Computed values

MACE-MPA-0 (machine-learned potential) predicts that Zr₆BiSb₂O₆ (#69) has a formation enthalpy of -2.2 eV atom⁻¹.
r2SCAN+SOC predicts that VIr₃ (#194) has a formation enthalpy of -0.5 eV atom⁻¹.